orthorhombic BiNS2F6 in No. 65 was studied in rev-vdW-DF2, where its atomic volume equals 17.6 Å³ per atom.